Computed values

Crystal	Symmetry	Theory	Result
Y4IrSn3	Pmm2	r2SCAN meta-GGA	volume 26.1 Å3/atom
NaMg2MnBr8	P2/m	r2SCAN+U+rVV10	minimum manganese–bromine bond distance d_min 2.50 Å; minimum magnesium–bromine bond distance d_min 2.63 Å; minimum sodium–bromine bond distance d_min 2.78 Å
Ba2GaSbAs	P2_1/m	r2SCAN+rVV10	mean atoms-in-molecules (AIM) basin volume for Ba 30.6 Å3; mean atoms-in-molecules (AIM) basin volume for Ga 24.4 Å3; mean atoms-in-molecules (AIM) basin volume for Sb 49.1 Å3; mean atoms-in-molecules (AIM) basin volume for As 37.6 Å3
Zr2Ni4InAl	P-3m1	r2SCAN meta-GGA	shear modulus 62.9 GPa; modulus of elasticity 166 GPa; Poisson's ratio (μ) 0.32; density 7.63 g/cc; bulk modulus (K) 154 GPa; universal elastic anisotropy index 0.05
Zr2Mo3Mn	R-3m	r2SCAN meta-GGA	volume 17.7 Å3/atom
ZnInGaS4	I-4	r2SCAN meta-GGA	mean atoms-in-molecules (AIM) basin volume for Zn 13.4 Å3; mean atoms-in-molecules (AIM) basin volume for In 18.6 Å3; mean atoms-in-molecules (AIM) basin volume for Ga 12.4 Å3; mean atoms-in-molecules (AIM) basin volume for S 28.8 Å3
Y2AgAu3Al4	P-4m2	r2SCAN meta-GGA	real dielectric function ε1(633 nm) -5.5; imaginary part of the dielectric function at 633 nm 11
Hf2NiPt5	Pbam	r2SCAN meta-GGA	volume 15.6 Å3/atom
ZnMn2O4	Cm	r2SCAN+U	C46 21.6 GPa
GdPdBi	F-43m	r2SCAN+rVV10	6s orbital population per Bi atom (occupied states) 1.6; occupied Bi 6s band center relative to the valence band maximum -11.48 eV; 6p orbital population per Bi atom (occupied states) 3.6; occupied Bi 6p band center relative to the valence band maximum -3.01 eV
Ag2Nb4O7(SeO3)4	P-1	r2SCAN meta-GGA	theoretical electronic band gap 1.94 eV
VFeGa	I4mm	r2SCAN meta-GGA	on-site magnetic moment m_V -1.11 μ_B; on-site magnetic moment m_Fe 2.08 μ_B
Mn2Co2RhPtAl2	P-4m2	r2SCAN meta-GGA	fractional change in magnetic moment per fractional change in volume 0.58; bulk modulus (K) 182 GPa
KGaBiH	P3m1	r2SCAN+rVV10	me* 0.03 m0
Ba2Co(PO4)2	P2_1/c	r2SCAN+U	largest sphere-integrated spin magnetic moment 2.62 μ_B; altermagnetic stabilisation energy, min E_other − min EAM -0.9 meV per magnetic atom
YB3O6	Pca21	r2SCAN meta-GGA	formation energy per atom -2.95 eV atom⁻¹